Compound, Symmetry, Case, Theory, Modulus of the Burgers vector for this slip [Å]
ZnS, P63mc, "shear displacement by [0001] across the (10-10) plane, interlayer distance across the slip plane: 2.20 Å", DFT-r2SCAN, 6.246